Simulation summary

formula; space group; theory; calculated energy gap [eV]; measured
Sc2RuGa; P4/mmm; DFT-r2SCAN; 0.00; -
ThCe₃Rb₃Se₈; R3̄m, No. 166; DFT-HSE06; 3.02; -
YCuSnTe3; P21/m; r²SCAN+rVV10; 0.71; -
NaCl-type MnTe; -; r²SCAN+rVV10; 0.56; MnTe (NiAs type, P63/mmc): band gap = 1.3 eV (bulk crystal)